DFT results

1. AsPTa in No. 129: PET-OMat-S (machine-learned potential) bulk modulus 137 GPa
2. CsNaO4Os in No. 82: HSE bulk modulus 15 GPa
3. GaKO2 in No. 122: GGA-PBEsol bulk modulus 66 GPa
4. CaLa2O6Sn in No. 146: MACE-MPA-0 (machine-learned potential) bulk modulus 98 GPa